r2SCAN run on orthorhombic Zn6MgSc [Amm2] finished: shear modulus G = 25.6 GPa, elastic modulus (E) = 69.2 GPa, Poisson ratio (ν) = 0.35, volumetric mass density = 5.99 g/cc, bulk modulus of elasticity = 78.6 GPa, universal elastic anisotropy index = 12
r2SCAN run on Mg2PtGaO6 [R3] finished: shear modulus G = 82.9 GPa, elastic modulus (E) = 217 GPa, Poisson ratio (ν) = 0.31, volumetric mass density = 6.66 g/cc, bulk modulus of elasticity = 190 GPa, universal elastic anisotropy index = 0.18
r2SCAN run on orthorhombic ZnIr3RhB3 [Pmmm] finished: shear modulus G = 88.7 GPa, elastic modulus (E) = 239 GPa, Poisson ratio (ν) = 0.35, volumetric mass density = 14.2 g/cc, bulk modulus of elasticity = 260 GPa, universal elastic anisotropy index = 1.3
r2SCAN run on tetragonal AgIr5La8 [I-4] finished: shear modulus G = 16.3 GPa, elastic modulus (E) = 45.0 GPa, Poisson ratio (ν) = 0.38, volumetric mass density = 9.67 g/cc, bulk modulus of elasticity = 64.8 GPa, universal elastic anisotropy index = 1.7
r2SCAN+rVV10 run on C16H24Br2O8 [P-1] finished: shear modulus G = 5.5 GPa, elastic modulus (E) = 14.6 GPa, Poisson ratio (ν) = 0.33, volumetric mass density = 1.78 g/cc, bulk modulus of elasticity = 13.8 GPa, universal elastic anisotropy index = 5.5
r2SCAN run on monoclinic Cr7Se8 [C2/m] finished: shear modulus G = 31.7 GPa, elastic modulus (E) = 83.6 GPa, Poisson ratio (ν) = 0.32, volumetric mass density = 5.61 g/cc, bulk modulus of elasticity = 77.7 GPa, universal elastic anisotropy index = 0.10 [measured: density 5.91 g/cm³ (monoclinic, X-ray density, X-ray diffraction)]
r2SCAN run on orthorhombic CuIrLaCa [Amm2] finished: shear modulus G = 28.4 GPa, elastic modulus (E) = 74.3 GPa, Poisson ratio (ν) = 0.31, volumetric mass density = 7.67 g/cc, bulk modulus of elasticity = 63.4 GPa, universal elastic anisotropy index = 0.08
r2SCAN run on SrAuZnGa2 [I-4m2] finished: shear modulus G = 25.4 GPa, elastic modulus (E) = 67.7 GPa, Poisson ratio (ν) = 0.33, volumetric mass density = 7.81 g/cc, bulk modulus of elasticity = 67.4 GPa, universal elastic anisotropy index = 0.37
r2SCAN run on monoclinic Zn2Si2As3P [C2] finished: shear modulus G = 51.3 GPa, elastic modulus (E) = 127 GPa, Poisson ratio (ν) = 0.24, volumetric mass density = 4.42 g/cc, bulk modulus of elasticity = 80.9 GPa, universal elastic anisotropy index = 0.49
r2SCAN run on B20 GaPt finished: shear modulus G = 62.4 GPa, elastic modulus (E) = 169 GPa, Poisson ratio (ν) = 0.35, volumetric mass density = 14.8 g/cc, bulk modulus of elasticity = 192 GPa, universal elastic anisotropy index = 0.00
r2SCAN run on orthorhombic Al5Ir2Sr [Immm] finished: shear modulus G = 44.6 GPa, elastic modulus (E) = 109 GPa, Poisson ratio (ν) = 0.22, volumetric mass density = 6.63 g/cc, bulk modulus of elasticity = 61.6 GPa, universal elastic anisotropy index = 0.43
r2SCAN run on MgTiN2 [R-3m] finished: shear modulus G = 170 GPa, elastic modulus (E) = 405 GPa, Poisson ratio (ν) = 0.19, volumetric mass density = 4.26 g/cc, bulk modulus of elasticity = 217 GPa, universal elastic anisotropy index = 0.24